r2SCAN meta-GGA gives Pd incorporated on the Rh sublattice (11-fold site) in tetragonal ZrRh5Si [P4/mmm] (1 out of 20) a substitution energy of -0.1 eV.
DFT-LDA gives a trigonal Ca2SF2(10-11) slab [P-3m1] (9.0 Å thick film) an ionization energy of 2.6 eV.
DFT (PBEsol) predicts that the (001) surface of Mn6Co5Pt [Immm] (6.1 Å film) has a net magnetic moment of 2.0 μB/atom.
PET-OMAD-S (machine-learned potential) gives orthorhombic AgRh3Pt5 [Fmm2] a volume of 15 Å³/atom.
r2SCAN+D3(BJ) gives Si substituting for Ti in 1T-TiSe2 [P-3m1] (1 in 9) a lattice constant a of 3.543 Å, a lattice constant c of 6.043 Å, a mean distance from the doped site to its 6 nearest neighbours of 2.463 Å and a change in volume per atom of 0.455 %.
rev-vdW-DF2 predicts that a rhombohedral In2Ga3PSb4(11-20) slab [R3m] (8.7 Å thick film) has an electron affinity of 3.9 eV.
HISS predicts that As incorporated on the S sublattice (site 2 of 2) in a sheet of ZrS2I2 (1 out of 12) has an electron affinity of 4.9 eV.
HSE06 hybrid DFT gives a monoclinic ScCr2Te4(010) slab [C2/m] (9.9 Å thick film) (remark: doubtful: it includes the strain energy of another functional's geometry) a surface energy of 0.5 J/m2.